[DD-RSH-CAM] HfZrO4 (hafnium zirconate) (P-1), Ga atom occupying a Hf lattice site, atomically ordered alloy (remark: this charge state isn't settled): Ga–O nearest-neighbour bond length for charge -3 = 2.08 angstrom, Ga off-site displacement, q = -3 = 0.18 angstrom